aqueous cleavage of the Si-O bond of SiH-O at a corner of the cage Si4O6, whose other corners bear H (a cluster model of hydrogen silsesquioxane) by F⁻, plus 3 explicit H2O, etchant conc. 1 M, proceeding associatively / ωB97M-V/SMD//B3LYP-D4 (remark: this method missed its lab check; rough, as its top isn't a saddle) / Gibbs energy barrier at 25 °C (largest rise from the reactants or any minimum reached first) 38.7 kJ/mol / log10 of the Eyring rate per bond in s⁻¹ (25 °C, 1 mol/L of etchant) 6.0 / log10 of the second-order Eyring rate constant per bond in L mol⁻¹ s⁻¹ (25 °C, dilute limit) 6.0
the aqueous cleavage of the Si-H bond of SiH(SiH3)2-H (a cluster model of silicon) by HF, no further explicit waters, etchant at 1 mol/L, direct path with no adduct / r2SCAN-D4/SMD//B3LYP-D4 (remark: this method missed its lab check) / Gibbs energy barrier at 25 °C (largest rise from the reactants or any minimum reached first) 157.4 kJ/mol / log10 of the Eyring rate per bond in s⁻¹ (25 °C, 1 mol/L of etchant) -14.8